Calculated properties

r2SCAN molecular dynamics run on monoclinic HfO2(001) fluorinated with 7.6 bridging F per nm², then with O replaced by 2 F at a density of 0.9 per nm², recoil ejection of HfF3 from the surface, outward-normal kick to the whole HfF3 group incl. shared ligands, 4 Hf-O and 3 F-Hf bonds to the surface, Hf 2.30 Å below the highest atom, 1.06 nm² cell, 0 K, one trajectory, 23.94 eV recoil, departing fragment = kicked atoms plus ligands that stayed on them, minus any that broke away (remark: may be off, as the trajectory didn't conserve energy well) finished: decelerating force on the departing fragment at 276.93 fs = -1.12 eV/Å
r2SCAN molecular dynamics run on H/Mo(110) at a coverage of 14.3 atoms/nm², recoil ejection of MoH from the surface, 8.426 eV outward recoil normal to the surface applied to all of MoH including shared ligands, one trajectory, 10 Mo-Mo, 2 Mo-H, 2 H-Mo bonds to the surface, Mo 1.08 Å below the highest atom, A = 0.84 nm², T = 0 K, fragment tracked as kicked atoms plus retained ligands, lost pieces excluded finished: decelerating force on the departing fragment at 144.26 fs = 1.33 eV/Å, decelerating force on the departing fragment at 194.8 fs = 0.18 eV/Å